Crystal  Symmetry  Case  Method  Result
AlV3(010) surface  Cmmm, no. 65  thickness t = 4.2 Å  GGA-PBEsol  workfunction 4.83 eV
Cd7Se2Te5  R3m  Hg substituting for Cd (site 4 of 7), 1 in 21  GGA-PBEsol  calculated ε(lowest unoccupied) − ε(highest occupied) 0.136 eV